monoclinic CdGeAsP (Cc) by DFT (r2SCAN) => C11 120 GPa, C12 32.1 GPa, C13 53.2 GPa, C22 120 GPa, C23 53.5 GPa, C33 90.1 GPa
monoclinic Ag₂SiTe₃ (Cc) by r²SCAN+rVV10 and r²SCAN => C46 -4.4 GPa
wurtz-stannite Ag₂CdSiS₄ by DFT (r2SCAN) => C44 13.3 GPa, C55 15.6 GPa, C66 13.7 GPa
CoIn2SnO6 (R3) by r²SCAN+U and HSE06 => C11 297 GPa, C12 157 GPa, C13 111 GPa, C33 225 GPa, C44 62.0 GPa, C14 11.3 GPa